First-principles data

Formula, Symmetry, Functional, Lowest optical phonon at the zone centre (negative if imaginary) [cm⁻¹]
ordered Ta1.5Nb1.5VN4, "P3m1, No. 156", MACE-MPA-0 (machine-learned potential), 34.09